Simulation summary

bare m-HfO2(-111) surface, surface O atom (bonded to 2 Hf, and to Al of the adsorbate; level with the adsorbate-free surface's top heavy atom) beside intact adsorbed AlCl3, surface concentration Γ = 0.76 nm⁻² by r²SCAN+rVV10 -> shortest O–Hf bond 2.08 Å, max. O-Hf bond distance 2.16 Å, O(surface)-Al(adsorbate) bond distance 1.74 Å